Calculated properties

Formula & Symmetry & Functional & Lowest non-acoustic phonon frequency at Γ using the PBEsol functional (negative values denote imaginary modes) [cm^-1] & Highest Γ-point phonon frequency without LO-TO splitting (PBEsol) [cm^-1] & Lowest cell-doubling zone-boundary phonon frequency from PBEsol (imaginary frequencies given as negative) [cm^-1] & Most negative imaginary-mode wavenumber calculated with the PBEsol functional (0 if none) [cm^-1] & Highest phonon frequency calculated with PBEsol [cm^-1] & Average phonon frequency (PBEsol) [cm^-1] \\
\hline
MgAl$_2$SiN$_4$ & Pmn2$_1$, #31 & PBEsol, harmonic & 217 & 868 & 153 & 0 & 958 & 516 \\